Interstitial Al in 4H-SiC in P63mc (4H polytype, charge +1) was studied in HSE06 (partly with r2SCAN force constants) + T-matrix (remark: not checked against measurements; the defect's scattering is probably a little low; a charged defect's resonance can depend on the cell's size; from a small supercell, whose images affect the defect strongly), where its lowest-lying phonon scattering resonance frequency, phase-shift derived, sharp or broad equals 6.0 THz.